{"formula": "clean InP(001)-2×4 with mixed dimers", "case": "reaction H2S(g) → SH* + H* (dissociative adsorption; SH goes to the In atom and H to the P atom) at the two atoms of one dimer (bare In and bare P), 2.77 nm² cell", "xc": "r²SCAN+rVV10", "Bader atomic charge Q(In) of the reacting atom in the transition-state structure [e]": 0.54, "Bader atomic charge Q(P) of the reacting atom in the transition-state structure [e]": -0.82, "Bader atomic charge Q(S) of the reacting atom in the transition-state structure [e]": -0.31, "Bader atomic charge Q(H) of the reacting atom in the transition-state structure [e]": 0.15}